Simulation summary

Within RPBE at r2SCAN's lattice, the Mg_Hf defect in baddeleyite-type HfO2 (q = -2, point group C1) is found to have a ⟨d(Mg–O)⟩ over 2 O neighbors of the defect Mg of 2.049 angstrom.